InAlS3, 2D slab
functional: SCAN
E_vac − E_VBM: 7.23 eV

W3Ni2N (space group P4132), phosphorus at the nitrogen position, 1/4 substitution
functional: SCAN+rVV10
DOS within ~0.4 eV of EF: 0.580 states/eV per atom

PdAu2Cu2Zn2(001) (space group C2/m), 6.3 Å thin film
functional: DFT (PBEsol)
surface formation energy: 1.56 J m⁻²

Pd8Zn2As(001) (space group Immm), 13.2 Å thin film
functional: r²SCAN+SOC
remark: doubtful: it includes the strain energy of another functional's geometry
surface formation energy: 1.42 J m⁻²

ScPd6Ga2(010) (space group C2/m), 6.7 Å thin film
functional: DFT (PBEsol)
remark: doubtful: the cells may differ in a second way, such as a distortion that only some of them made, so their differences needn't come from the stated change
surface formation energy: 1.36 J m⁻²

PtCoCu2Al4 (space group I4/mmm)
functional: PET-OMat-S (machine-learned potential)
compression modulus: 144 GPa

Mg2GeO4 (space group P-3m1)
functional: DFT (r2SCAN)
C33: 343.4 GPa
C44: 69.32 GPa
ν_VRH: 0.260
isotropic aggregate VP: 7.258 km s⁻¹
transverse elastic wave velocity in the polycrystal: 4.136 km s⁻¹
Debye temperature ΘD from the average sound velocity: 615.7 K
experimental value: Mg2GeO4 (olivine structure, Pnma): longitudinal speed of sound = 7.31 km/s (polycrystal, bulk density 4.038 g/cm3), transverse speed of sound = 4.22 km/s (polycrystal, bulk density 3.97 g/cm3)

Ca2Ta2O7 (space group C2/m), Nb substituting for Ta, 1 in 6
functional: hybrid DFT (HSE06)
theoretical largest eigenvalue gap in the neighborhood of the Fermi level: 6.002 eV
theoretical occupied-unoccupied gap: 6.002 eV

Ba3ScFe2O9 (space group P-3m1), neutral oxygen vacancy (next to 1 Fe), 30-atom supercell
functional: hybrid DFT (HSE06)
DOS within ~0.4 eV of EF: 0.009 states/eV per atom
net spin magnetisation per cell: 16 Bohr magnetons
largest local spin magnetic moment μ_spin: 3.864 Bohr magnetons

LaIrPdGa2 (space group P4/nmm), (100) surface, 4.3 Å film
functional: hybrid DFT (HSE06)
remark: doubtful
DOS within ~0.2 eV of EF: 0.386 states/eV per atom

ordered PbS0.8Te0.2(100) (space group Immm), 8.5 Å thin film
functional: hybrid DFT (HSE06)
theoretical lowest direct band-gap energy E_dir: 1.267 eV

IrZnIn2(11-20) (space group P63/mmc), 11.1 Å thin film
functional: r²SCAN+SOC
E_vac − EF: 4.46 eV

SrYAu2Zn2 (space group P-3m1)
functional: vdW-DF2
remark: doubtful: it includes the strain energy of another functional's geometry
formation enthalpy: -0.69 eV per atom

Rh2NiInB (space group P4/mmm)
functional: DFT (PBEsol)
remark: doubtful: the average over energy may be far from the value at the Fermi level itself, and can even change the other way
DOS within ~0.4 eV of EF: 0.391 states/eV per atom

TiMn3Ir2Al2 (space group P-4m2), vanadium at the titanium position, 1/4 substitution
functional: DFT (PBEsol)
remark: doubtful
DOS within ~0.4 eV of EF: 0.549 states/eV per atom
spin polarization near the Fermi level: 71.36 %
net spin magnetisation per cell: 5.162 Bohr magnetons
largest local spin magnetic moment μ_spin: 2.709 Bohr magnetons

Fe3Al2Si3 (space group P-1), Tl substituting for Al (15-fold site), 1 in 8
functional: DFT (PBEsol)
energy of substitution: 2.61 eV